First-principles data

We ran DFT-PBEsol on an ordered alloy with Ni on 1 of 16 Mo sites in Mo [Im-3m] (neutral Mo15Ni cell of symmetry Pm-3m, in tension along [100], other stresses relaxed) and found that its true tensile stress (at 1% tensile strain) is 3.32 GPa, its true tensile stress (at 2.5% tensile strain) is 7.94 GPa, its true tensile stress (at 5% tensile strain) is 14.6 GPa, its true tensile stress (at 7.5% tensile strain) is 19.8 GPa, its true tensile stress (at 10% tensile strain) is 23.2 GPa and its true tensile stress (at 11.2% tensile strain) is 23.9 GPa.